Simulation summary

With r2SCAN+rVV10, we obtain for the band of the Ni-C stretch of C bonded to Ni and O (one mode per cell) at the reacting site after the step Ni(CO)4 → Ni(CO)3* + CO* on bare Ru(0001) (1.0 nm² cell) (remark: not checked against measurements; the product may have lower forms) an out-of-plane IR intensity per cell of 4.9 km/mol.